Simulation summary

FNPu (space group P4/nmm, no. 129) was studied in r2SCAN, where its 2p-projected electron count per F site in the occupied bands equals 5.5 and its mean energy of the filled fluorine 2p states measured from the valence band edge equals -6.12 eV.